Calculated properties

Compound & Space group & System & Functional & Result \\
\hline
IrGaGe2 & Cmcm & - & DFT-LDA & D(E) averaged from about 0.2 eV below to about 0.2 eV above E$_{F}$ 0.214 states/eV per atom \\
AlRbSbH & R3m & - & MACE-MPA-0 (machine-learned potential) & E$_{form}$ -0.4 eV per atom \\
Bi$_{3}$GaAg$_{3}$S$_{8}$ & R$\bar{3}$m & neutral Bi vacancy (VBi), supercell size: 30 atoms & r²SCAN+D3(BJ)+SOC & D(E) averaged from about 0.4 eV below to about 0.4 eV above E$_{F}$ 0.469 states/eV per atom \\
ZnAuFe(110) slab & P4/nmm & 8.3 Å slab & HSE & D(E) averaged from about 0.2 eV below to about 0.2 eV above E$_{F}$ 0.273 states/eV per atom; spin polarisation in the vicinity of the Fermi level 8.43 %; max. atomic spin moment m$_{s}$ 3.228 μB \\